[DFT (PBEsol)] Zr7Pd16TlGa8 (#225): magnetic moment = 0.00 μB/atom
[r2SCAN meta-GGA] K4(CO3)2·3H2O (#15): magnetic moment = 0.00 μB/atom
[r²SCAN+rVV10] PtCr2O8 (#147): magnetic moment = 0.00 μB/atom
[r²SCAN+U] NaFe3O5 (#58): magnetic moment = 0.00 μB/atom
[r2SCAN meta-GGA] CdAlBiTe (#31): magnetic moment = 0.00 μB/atom
[r²SCAN+rVV10] Y5AsSe4 (#71): magnetic moment = 0.00 μB/atom
[r2SCAN meta-GGA] TlCu6S4 (#139): magnetic moment = 0.00 μB/atom
[r2SCAN meta-GGA] Co2Cu3 (#166): magnetic moment = 0.00 μB/atom
[r2SCAN meta-GGA] Ti2MoPb (#225): magnetic moment = 0.00 μB/atom
[r2SCAN meta-GGA] Ge32SbSe31 (Pm-3m): magnetic moment = 0.00 μB/atom
[r2SCAN meta-GGA] GdPdAl (P-62m) (remark: the magnetic order is undecided): magnetic moment = 2.46 μB/atom
[r2SCAN meta-GGA] Cs2Pd(BrO3)6 (#148): magnetic moment = 0.00 μB/atom
[r2SCAN meta-GGA] ScNiAsO (#129): magnetic moment = 0.00 μB/atom
[r2SCAN meta-GGA] Y16Ru15SbO48 (#2) (remark: the magnetic order is undecided): magnetic moment = 0.16 μB/atom
[r2SCAN meta-GGA] NdPt2B (P6222) (remark: 4f moments left out): magnetic moment = 0.00 μB/atom
[r2SCAN meta-GGA] Li2CuSn (#225): magnetic moment = 0.00 μB/atom